DFT results

When a (100) slab of indium phosphide (InP) (#136) (7.2-Å-thick slab) is calculated with HSE12s, the calculated minimum direct band gap is 1.944 eV. In the lab, bulk InP (sphalerite, F-43m) shows a band gap of 1.35 eV (at Γ).
When a slab cut parallel to the (110) plane of SrSiAs2 (about 10 Å thick, orientation given in the ordered crystal's axes, with phosphorus in place of the outermost arsenic) is calculated with HSE06, the calculated minimum direct band gap is 2.034 eV.